Simulation summary

Crystal, Symmetry, Case, Method, Remark, Result
Zr₄AuAg, P4/mmm, -, r2SCAN+D3(BJ), -, heat of formation -0.28 eV/atom
Sc₃HfSn₂C₂, P3m1, "neutral V_Sc center (site 3 of 3), 32-atom supercell", DFT-r2SCAN, -, D(E) averaged from about 0.4 eV below to about 0.4 eV above EF 0.352 states/eV per atom
MgAg₂SnSe₄, C2, -, DFT-r2SCAN, -, cell volume per atom 27.4 Å³ per atom
VPd₅Au₂, I4/mmm, -, PET-OMat-S (machine-learned potential), -, wavenumber of the lowest-lying optical phonon at the Brillouin zone centre (negative if imaginary) 76.74 cm-1
Zr6N7Br, R3, middle pair, DFT-PBEsol, -, calculated maximum gap around the Fermi energy 1.441 eV; calculated gap between the highest occupied and lowest unoccupied levels 0.085 eV
Ti₆FeIn₂, P-62m, "Zr_Ti center (13-fold site), site fraction 1/18", r2SCAN-L, doubtful: it includes the strain energy of another functional's geometry, substitution energy -0.01 eV
M-type GdTaO₄, C2/c, "vanadium substituting for tantalum, site fraction 1/4", DFT-HSE06, -, substitution energy 1.98 eV
Ca2ZnNAs, P21/m, "(010) surface, 3.8 Å film", WC, -, VBM depth below vacuum 2.27 eV
BaCaO₂, P4/mmm, -, SevenNet-0 (machine-learned potential), -, Voigt–Reuss–Hill shear modulus 39.80 GPa; E_Hill 102.8 GPa; mixing energy relative to BaO and CaO in the Fm-3m structure 202.9 meV per atom; Poisson's ratio (Voigt–Reuss–Hill average) 0.291; polycrystalline longitudinal elastic wave velocity vl 5.382 km/s; polycrystalline shear wave velocity 2.924 km/s
(100) SrMgZnGe₂ surface, I-4m2, film 10.9 angstroms in thickness, AM05, doubtful: it includes the strain energy of another functional's geometry, surface energy per unit area 1.00 J m-2
HfPtGa, P-62c, "Sc_Hf center, site fraction 1/12", DFT-PBEsol, -, substitution energy -0.38 eV
Sc2Ni2O7, Fd-3m, "Pd substituting for Ni, 1 in 8", DFT-r2SCAN, -, calculated maximum gap around the Fermi energy 1.010 eV; calculated gap between the highest occupied and lowest unoccupied levels 1.010 eV
Pd₂Si, P31m, "Cu_Pd center (4-fold site), site fraction 1/18", r2SCAN+rVV10, -, substitution energy 0.89 eV
YSc₄CuS₈, R3m, "P_S center (next to 1 Cu and 3 Sc), site fraction 1/16", DFT-HSE06, doubtful: it includes the strain energy of another functional's geometry, substitution energy 3.16 eV
La₂Pd₃ZnGe₄, C222, -, optB88-vdW, -, D(E) averaged from about 0.4 eV below to about 0.4 eV above EF 0.415 states/eV per atom
CdHfTiO₅, Cmc2₁, -, WC, doubtful, average electron effective mass 3.62 m_0
(010) RhSn₄ surface, Ccce, film 11.5 angstroms in thickness, mTASK, -, calculated energy band gap 0.00 eV
(100) Ba₂MgP₂ surface, Cmc2₁, film 4.4 angstroms in thickness, BEEF-vdW, -, electron affinity (EA) 2.04 eV
(10-10) ScTiIr surface, P-62m, film 3.8 angstroms in thickness, DFT-PBEsol, -, D(E) averaged from about 0.2 eV below to about 0.2 eV above EF 1.178 states/eV per atom
NiAu₄Cu₅, P4/mmm, -, BEEF-vdW, doubtful: it includes the strain energy of another functional's geometry, heat of formation 0.01 eV/atom
W₂Ag₂CuAl₃, P4mm, "neutral Cu_W center (next to 4 Ag and 8 Al), 32 atoms per supercell, pure elements as reference", rMS-RPBEl, doubtful: it includes the strain energy of another functional's geometry, energy of formation -1.09 eV
TaSn3S4Se4, P2/m, "neutral S vacancy (next to 3 Sn), 24-atom cell", r2SCAN+D3(BJ), -, mean outward NN displacement Δr around the defect 0.014 Å; maximum host-atom displacement 0.377 Å
(11-20) In₂GeSTe₂ surface, P3m1, film 4.1 angstroms in thickness, DFT-HSE06, -, electron affinity (EA) 4.05 eV
TiAl2, I41/amd, "Pd substituting for Ti, 1 in 8", DFT-r2SCAN, -, D(E) averaged from about 0.4 eV below to about 0.4 eV above EF 0.430 states/eV per atom